crystal & system & method & remark & wave number (harmonic) [cm^-1] \\
\hline
(101) surface of α-cristobalite SiO$_2$ with 4.9 Q³ silanols/nm² & gain peak (mostly the O-H stretch of hydrogen-bonded OH bonded to Si) in the infrared difference spectrum (after less before, reacting groups only, field normal to the surface, 20 cm-1 line width) of the step O-H* + HfCl4 → O-HfCl3* + HCl, 1.6 nm² per periodic cell & r²SCAN+rVV10 & such values missed their lab check in r2SCAN+rVV10; the product may have lower forms & 3634 \\